AgBiSe2 [R-3m] was studied in r²SCAN+rVV10 shifted to the HSE06 gap, where its calculated absorption onset energy minus bandgap equals 0.52 eV, its absorption threshold for vertical transitions at α = 10 μm⁻¹ equals 2.43 eV, its direct contribution to the absorption coefficient at 589 nm equals 0.00 per μm and its photovoltaic efficiency limit of a 0.5 μm film from direct optical transitions equals 13.3 %.
CuHg2GaS4 [I-4] was studied in r²SCAN shifted to the HSE06 gap, where its calculated absorption onset energy minus bandgap equals 0.01 eV, its absorption threshold for vertical transitions at α = 10 μm⁻¹ equals 2.31 eV, its direct contribution to the absorption coefficient at 589 nm equals 8.9 per μm and its photovoltaic efficiency limit of a 0.5 μm film from direct optical transitions equals 30.8 %.
Within r²SCAN+rVV10 shifted to the HSE06 gap, RbTl3Ce2S6 [C2/m] is found to have a calculated absorption onset energy minus bandgap of 0.25 eV, an absorption threshold for vertical transitions at α = 10 μm⁻¹ of 2.03 eV, a direct contribution to the absorption coefficient at 589 nm of 18 per μm and a photovoltaic efficiency limit of a 0.5 μm film from direct optical transitions of 26.3 %.
Within r²SCAN+rVV10 shifted to the HSE06 gap, CeAgCl6 [C2/m] is found to have a calculated absorption onset energy minus bandgap of 0.18 eV, an absorption threshold for vertical transitions at α = 10 μm⁻¹ of 1.59 eV, a direct contribution to the absorption coefficient at 589 nm of 1.4 per μm and a photovoltaic efficiency limit of a 0.5 μm film from direct optical transitions of 19.6 %.
Ba2LaCr2TaO8 [P4/mmm] was studied in r²SCAN+U shifted to the HSE06 gap, where its calculated absorption onset energy minus bandgap equals 2.01 eV, its absorption threshold for vertical transitions at α = 10 μm⁻¹ equals 3.34 eV, its direct contribution to the absorption coefficient at 589 nm equals 0.017 per μm and its photovoltaic efficiency limit of a 0.5 μm film from direct optical transitions equals 1.4 %.
BaZrS3 [Cc] was studied in r²SCAN+rVV10 shifted to the HSE06 gap, where its calculated absorption onset energy minus bandgap equals 0.04 eV, its absorption threshold for vertical transitions at α = 10 μm⁻¹ equals 1.84 eV and its photovoltaic efficiency limit of a 0.5 μm film from direct optical transitions equals 29.4 %.
LiTl2USe4 [P2/m] was studied in r²SCAN+rVV10 shifted to the HSE06 gap, where its calculated absorption onset energy minus bandgap equals 0.40 eV, its absorption threshold for vertical transitions at α = 10 μm⁻¹ equals 2.48 eV, its direct contribution to the absorption coefficient at 589 nm equals 4.4 per μm and its photovoltaic efficiency limit of a 0.5 μm film from direct optical transitions equals 21.4 %.
Within r²SCAN shifted to the HSE06 gap, SrFeN3 [Cmcm] is found to have a calculated absorption onset energy minus bandgap of 0.20 eV, an absorption threshold for vertical transitions at α = 10 μm⁻¹ of 2.12 eV, a direct contribution to the absorption coefficient at 589 nm of 9.4 per μm and a photovoltaic efficiency limit of a 0.5 μm film from direct optical transitions of 25.1 %.
PdSO3 [C2/m] was studied in r²SCAN+rVV10 shifted to the HSE06 gap, where its calculated absorption onset energy minus bandgap equals 0.76 eV, its absorption threshold for vertical transitions at α = 10 μm⁻¹ equals 3.46 eV, its direct contribution to the absorption coefficient at 589 nm equals 0.00 per μm and its photovoltaic efficiency limit of a 0.5 μm film from direct optical transitions equals 7.2 %.
Within r²SCAN+U shifted to the HSE06 gap, Fe2InSnO6 [P1] is found to have a calculated absorption onset energy minus bandgap of 1.43 eV, an absorption threshold for vertical transitions at α = 10 μm⁻¹ of 2.89 eV, a direct contribution to the absorption coefficient at 589 nm of 0.23 per μm and a photovoltaic efficiency limit of a 0.5 μm film from direct optical transitions of 7.7 %.
Within r²SCAN+U shifted to the HSE06 gap, TiOF [P2/m] is found to have a calculated absorption onset energy minus bandgap of 0.48 eV, an absorption threshold for vertical transitions at α = 10 μm⁻¹ of 2.01 eV, a direct contribution to the absorption coefficient at 589 nm of 14 per μm and a photovoltaic efficiency limit of a 0.5 μm film from direct optical transitions of 18.4 %.
Li4Tb3SbS8 [R-3m] was studied in r²SCAN shifted to the HSE06 gap (remark: 4f levels left out), where its calculated absorption onset energy minus bandgap equals 1.00 eV, its absorption threshold for vertical transitions at α = 10 μm⁻¹ equals 3.32 eV, its direct contribution to the absorption coefficient at 589 nm equals 0.00 per μm and its photovoltaic efficiency limit of a 0.5 μm film from direct optical transitions equals 2.3 %.
Within r²SCAN+rVV10 shifted to the HSE06 gap, HgRuF5 [C2/c] is found to have a calculated absorption onset energy minus bandgap of 0.21 eV, an absorption threshold for vertical transitions at α = 10 μm⁻¹ of 1.98 eV and a photovoltaic efficiency limit of a 0.5 μm film from direct optical transitions of 22.3 %.
AgSnCl6 [C2/m] was studied in r²SCAN+rVV10 shifted to the HSE06 gap, where its calculated absorption onset energy minus bandgap equals 0.08 eV, its absorption threshold for vertical transitions at α = 10 μm⁻¹ equals 1.68 eV, its direct contribution to the absorption coefficient at 589 nm equals 0.93 per μm and its photovoltaic efficiency limit of a 0.5 μm film from direct optical transitions equals 24.4 %.
Within r²SCAN+rVV10 shifted to the HSE06 gap, CsSbSiS4 [P21/m] is found to have a calculated absorption onset energy minus bandgap of 0.16 eV, an absorption threshold for vertical transitions at α = 10 μm⁻¹ of 3.17 eV, a direct contribution to the absorption coefficient at 589 nm of 0.00 per μm and a photovoltaic efficiency limit of a 0.5 μm film from direct optical transitions of 8.0 %.
C12H40As2Mn3N8S8 [P-1] was studied in r²SCAN+rVV10 shifted to the HSE06 gap, where its calculated absorption onset energy minus bandgap equals 0.54 eV, its absorption threshold for vertical transitions at α = 10 μm⁻¹ equals 4.43 eV, its direct contribution to the absorption coefficient at 589 nm equals 0.00 per μm and its photovoltaic efficiency limit of a 0.5 μm film from direct optical transitions equals 6.2 %.
SrYAgSe3 [Pnma] was studied in r²SCAN+rVV10 shifted to the HSE06 gap, where its calculated absorption onset energy minus bandgap equals 0.33 eV, its absorption threshold for vertical transitions at α = 10 μm⁻¹ equals 3.42 eV, its direct contribution to the absorption coefficient at 589 nm equals 0.00 per μm and its photovoltaic efficiency limit of a 0.5 μm film from direct optical transitions equals 9.7 %.
ordered Rb1.5K0.5CuP [Pm] was studied in r²SCAN+rVV10 shifted to the HSE06 gap, where its calculated absorption onset energy minus bandgap equals 0.41 eV, its absorption threshold for vertical transitions at α = 10 μm⁻¹ equals 2.62 eV, its direct contribution to the absorption coefficient at 589 nm equals 0.59 per μm and its photovoltaic efficiency limit of a 0.5 μm film from direct optical transitions equals 17.9 %.
Within r²SCAN shifted to the HSE06 gap, YCuSnS3 [Ama2] is found to have a calculated absorption onset energy minus bandgap of 0.52 eV, an absorption threshold for vertical transitions at α = 10 μm⁻¹ of 3.14 eV, a direct contribution to the absorption coefficient at 589 nm of 0.00 per μm and a photovoltaic efficiency limit of a 0.5 μm film from direct optical transitions of 8.9 %.
Within r²SCAN shifted to the HSE06 gap, olivine Fe2GeS4 is found to have a calculated absorption onset energy minus bandgap of 0.12 eV, an absorption threshold for vertical transitions at α = 10 μm⁻¹ of 2.62 eV, a direct contribution to the absorption coefficient at 589 nm of 0.10 per μm and a photovoltaic efficiency limit of a 0.5 μm film from direct optical transitions of 17.8 %.
CeZr2N4 [R-3m] was studied in r²SCAN shifted to the HSE06 gap, where its calculated absorption onset energy minus bandgap equals 0.37 eV, its absorption threshold for vertical transitions at α = 10 μm⁻¹ equals 2.78 eV, its direct contribution to the absorption coefficient at 589 nm equals 0.00 per μm and its photovoltaic efficiency limit of a 0.5 μm film from direct optical transitions equals 10.8 %.
Na2SrNpBr8 [P2/m] was studied in r²SCAN+rVV10 shifted to the HSE06 gap, where its calculated absorption onset energy minus bandgap equals 0.05 eV, its absorption threshold for vertical transitions at α = 10 μm⁻¹ equals 5.02 eV, its direct contribution to the absorption coefficient at 589 nm equals 0.00 per μm and its photovoltaic efficiency limit of a 0.5 μm film from direct optical transitions equals 12.8 %.
Within r²SCAN shifted to the HSE06 gap, NaCe3S6 [Cmc21] is found to have a calculated absorption onset energy minus bandgap of 0.01 eV, an absorption threshold for vertical transitions at α = 10 μm⁻¹ of 0.57 eV, a direct contribution to the absorption coefficient at 589 nm of 32 per μm and a photovoltaic efficiency limit of a 0.5 μm film from direct optical transitions of 12.7 %.
Within r²SCAN shifted to the HSE06 gap+SOC, NaSr2BiS4 [Imma] is found to have a calculated absorption onset energy minus bandgap of 0.09 eV, an absorption threshold for vertical transitions at α = 10 μm⁻¹ of 2.54 eV, a direct contribution to the absorption coefficient at 589 nm of 0.00 per μm and a photovoltaic efficiency limit of a 0.5 μm film from direct optical transitions of 17.7 %.
Within r²SCAN+rVV10 shifted to the HSE06 gap, ordered NaGaTe1.5S0.5 [C2] is found to have a calculated absorption onset energy minus bandgap of 0.16 eV, an absorption threshold for vertical transitions at α = 10 μm⁻¹ of 3.19 eV, a direct contribution to the absorption coefficient at 589 nm of 0.00 per μm and a photovoltaic efficiency limit of a 0.5 μm film from direct optical transitions of 7.7 %.
RbY2InSe4 [P-6m2] was studied in r²SCAN+rVV10 shifted to the HSE06 gap, where its calculated absorption onset energy minus bandgap equals 0.92 eV, its absorption threshold for vertical transitions at α = 10 μm⁻¹ equals 3.21 eV, its direct contribution to the absorption coefficient at 589 nm equals 0.00 per μm and its photovoltaic efficiency limit of a 0.5 μm film from direct optical transitions equals 3.9 %.
Within r²SCAN shifted to the HSE06 gap+SOC, Pb3Bi2Se6 [R-3m] is found to have a calculated absorption onset energy minus bandgap of 0.12 eV, an absorption threshold for vertical transitions at α = 10 μm⁻¹ of 1.06 eV, a direct contribution to the absorption coefficient at 589 nm of 44 per μm and a photovoltaic efficiency limit of a 0.5 μm film from direct optical transitions of 5.4 %.
Within r²SCAN+rVV10 shifted to the HSE06 gap, AuScSe2 [R-3m] is found to have a calculated absorption onset energy minus bandgap of 0.93 eV, an absorption threshold for vertical transitions at α = 10 μm⁻¹ of 2.81 eV, a direct contribution to the absorption coefficient at 589 nm of 0.00 per μm and a photovoltaic efficiency limit of a 0.5 μm film from direct optical transitions of 7.4 %.
Within r²SCAN shifted to the HSE06 gap, LaRhSe3 [Pnma] is found to have a calculated absorption onset energy minus bandgap of 0.30 eV, an absorption threshold for vertical transitions at α = 10 μm⁻¹ of 1.36 eV, a direct contribution to the absorption coefficient at 589 nm of 43 per μm and a photovoltaic efficiency limit of a 0.5 μm film from direct optical transitions of 19.6 %.
Within r²SCAN+rVV10 shifted to the HSE06 gap, Ba2GaTiS5 [Cmc21] is found to have a calculated absorption onset energy minus bandgap of 0.45 eV, an absorption threshold for vertical transitions at α = 10 μm⁻¹ of 4.02 eV, a direct contribution to the absorption coefficient at 589 nm of 0.00 per μm and a photovoltaic efficiency limit of a 0.5 μm film from direct optical transitions of 10.6 %.
Within r²SCAN+rVV10 shifted to the HSE06 gap, Rb4Cu2BiAs [Amm2] is found to have a calculated absorption onset energy minus bandgap of 0.74 eV, an absorption threshold for vertical transitions at α = 10 μm⁻¹ of 2.37 eV, a direct contribution to the absorption coefficient at 589 nm of 0.99 per μm and a photovoltaic efficiency limit of a 0.5 μm film from direct optical transitions of 14.8 %.
RbNa2Au3As2 [R-3m] was studied in r²SCAN shifted to the HSE06 gap+SOC, where its calculated absorption onset energy minus bandgap equals 0.02 eV, its absorption threshold for vertical transitions at α = 10 μm⁻¹ equals 1.24 eV, its direct contribution to the absorption coefficient at 589 nm equals 47 per μm and its photovoltaic efficiency limit of a 0.5 μm film from direct optical transitions equals 6.5 %.